Computed values

With DFT (LDA), we obtain for Ga substituting for Si (site 2 of 3) in Ge3Si3N8 (space group Pm) (1 in 6) (remark: doubtful) a total spin moment per cell of 0.306 μB and a maximum spin magnetic moment on a single atom of 0.116 μB. With DFT (LDA), we obtain for a neutral Si vacancy in Ni2SiO4 (space group Fd-3m) (28-atom cell) a total spin moment per cell of 12.01 μB and a maximum spin magnetic moment on a single atom of 1.442 μB. With DFT (LDA), we obtain for the Sb$_{\mathrm{Hf}}$ defect in HfSnS$_4$ (space group P-3m1) (11.1% Sb-doped) (remark: doubtful) a total spin moment per cell of 0.486 μB and a maximum spin magnetic moment on a single atom of 0.059 μB. Calculations on Fe substituting for Ga (next to 2 As and 2 Sb) in Ga3As2Sb (space group Imm2) (16.7% Fe) with vdW-DF-cx (remark: doubtful: the moment doesn't fit the electron count, so bands are partly filled on this k-mesh) yield a total spin moment per cell of 2.872 μB and a maximum spin magnetic moment on a single atom of 2.623 μB. Calculations on the Cd$_{\mathrm{Li}}$ defect in LiCl (space group R-3m) (+1% biaxial strain in the (111) plane, 1/16 doping) with DFT-PBEsol yield a total spin moment per cell of 1 μB and a maximum spin magnetic moment on a single atom of 0.261 μB. With DFT-PBE, we obtain for the Ce$_{\mathrm{La}}$ defect in hexagonal La$_2$O$_3$ (space group P-3m1) (1 out of 12) a total spin moment per cell of 0.999 μB and a maximum spin magnetic moment on a single atom of 0.867 μB. Calculations on N substituting for O (site 1 of 3) in SeO2 (space group Pmc21) (1 in 16) with PBE+D3 yield a total spin moment per cell of 1 μB and a maximum spin magnetic moment on a single atom of 0.821 μB. Calculations on S substituting for P (site 2 of 3) in Al4P3As (space group R3m) (1 in 12) with DFT-PBE (remark: doubtful) yield a total spin moment per cell of 0.334 μB and a maximum spin magnetic moment on a single atom of 0.008 μB. With DFT-PBEsol, we obtain for the Si$_{\mathrm{P}}$ defect in Al$_2$NP (space group P3m1) (1 out of 9) (remark: doubtful) a total spin moment per cell of 0.258 μB and a maximum spin magnetic moment on a single atom of 0.036 μB. Calculations on the V$_{\mathrm{Al}}$[0] defect (site 1 of 3) in GaAl$_3$O$_6$ (space group R3) (40-atom supercell) with DFT-PBE yield a total spin moment per cell of 3 μB and a maximum spin magnetic moment on a single atom of 0.460 μB. With DFT-PBE, we obtain for Zn substituting for Mn in NaMnO2 (space group P2/c) (1 in 8) a total spin moment per cell of 3 μB and a maximum spin magnetic moment on a single atom of 3.068 μB. Calculations on the Sb$_{\mathrm{Te}}$[0] defect (site 4 of 6) in a sheet of BiSb$_3$Te$_6$ (20-atom supercell) with PBE+D3 (remark: doubtful) yield a total spin moment per cell of 0.292 μB and a maximum spin magnetic moment on a single atom of 0.086 μB.